Computed values

* LaAuZn2In (I-4m2), Pb substituting for In, 1 in 5: DFT-PBEsol N(E) within ~0.4 eV of EF 0.607 states/eV per atom
* CrCo₃ (Pm3̄m): DFT-PBEsol (remark: doubtful) N(E) within ~0.4 eV of EF 1.260 states/eV per atom, maximum spin magnetic moment on a single atom 1.088 μB
* Mn₁₀B₄GaGe (I422): SCAN+rVV10 N(E) within ~0.4 eV of EF 0.483 states/eV per atom, spin polarization around the Fermi energy 9.58 %, maximum spin magnetic moment on a single atom 2.853 μB
* CePdP (P6₃/mmc), substitutional B impurity at the P site, 1 in 8: DFT-r2SCAN N(E) within ~0.4 eV of EF 0.769 states/eV per atom, spin polarization around the Fermi energy 60.75 %, M_tot per cell 6.591 μB, maximum spin magnetic moment on a single atom 0.878 μB
* Ru₇Rh₂Ni (P3m1), substitutional Pt impurity at the Rh site (next to 6 Rh and 6 Ru), 16.7% Pt: DFT (LDA) N(E) within ~0.4 eV of EF 1.038 states/eV per atom
* YNb₂Pd₉ (I4/mmm), neutral vacant Pd site (site 3 of 4), 24-atom cell: r2SCAN+D3(BJ)-ATM N(E) within ~0.4 eV of EF 0.424 states/eV per atom
* Ta7MoSi4 (Immm), close pair: DFT-r2SCAN N(E) within ~0.4 eV of EF 0.583 states/eV per atom, binding energy Eb of the defect pair (negative for attraction) 0.129 eV
* Zr₃NbCo₈ (R3m): DFT-PBEsol N(E) within ~0.4 eV of EF 1.294 states/eV per atom
* Ca₂PdZn₇ (P4̄m2), neutral Pd-on-Zn antisite defect (site 1 of 5), 30-atom cell: DFT-r2SCAN (remark: doubtful) N(E) within ~0.4 eV of EF 0.386 states/eV per atom
* Hf₆NiTe₂ (P31m), neutral Te interstitial, 27-atom cell: DFT-PBEsol N(E) within ~0.4 eV of EF 0.730 states/eV per atom
* Sr₃CaFe₄O₁₂ (Amm2): v2-sregTM N(E) within ~0.4 eV of EF 0.230 states/eV per atom, spin polarization around the Fermi energy -26.75 %, maximum spin magnetic moment on a single atom 3.000 μB
* Co₄Al₃Ge (Pmmm), substitutional Mn impurity at the Co site (next to 8 Al), 1 in 16: DFT-PBEsol N(E) within ~0.4 eV of EF 0.568 states/eV per atom, spin polarization around the Fermi energy 13.40 %, M_tot per cell 3.215 μB, maximum spin magnetic moment on a single atom 0.388 μB
* SrRh4Ga6 (P-6m2), neutral Ga vacancy (5-fold site), 33-atom cell: DFT-PBEsol N(E) within ~0.4 eV of EF 0.451 states/eV per atom
* Mg₃VRh₄ (R3̄m), substitutional Au impurity at the Rh site (next to 7 Mg, 6 Rh and 1 V), 1 in 16: OFR2 N(E) within ~0.4 eV of EF 0.452 states/eV per atom
* Mo₃PtSe₂S₂Te₄ (Cm): DFT (LDA) N(E) within ~0.4 eV of EF 0.386 states/eV per atom
* Mo2O3 (R-3c): DFT-r2SCAN N(E) within ~0.4 eV of EF 0.161 states/eV per atom
* Pt₃Se₄ (R3̄m), substitutional Cl impurity at the Se site (site 2 of 2), 1 in 16: HISS N(E) within ~0.4 eV of EF 0.227 states/eV per atom
* Sr₂PdSn₃ (Fmmm), substitutional Pt impurity at the Pd site, 1 in 4: vdW-DF-cx N(E) within ~0.4 eV of EF 0.446 states/eV per atom
* famatinite (Cu₃SbS₄): DFT (LDA) N(E) within ~0.4 eV of EF 0.255 states/eV per atom
* Ti₂Te₃ (R3̄): HISS N(E) within ~0.4 eV of EF 0.451 states/eV per atom
* NbV₂Cr₂₁ (C2/m): DFT-HSE06 N(E) within ~0.4 eV of EF 0.408 states/eV per atom, mixing energy relative to VCr₇ and NbCr₇ in the P4/mmm structure 3.453 meV atom⁻¹
* B2 YbIn: AM05+U N(E) within ~0.4 eV of EF 0.453 states/eV per atom
* TaNbCo8Al2 (P3m1): DFT-r2SCAN N(E) within ~0.4 eV of EF 0.969 states/eV per atom, spin polarization around the Fermi energy -36.78 %, maximum spin magnetic moment on a single atom 1.833 μB
* HfZrB₄ (P6/mmm), substitutional Na impurity at the Zr site, 1 in 4: DFT-PBEsol N(E) within ~0.4 eV of EF 0.147 states/eV per atom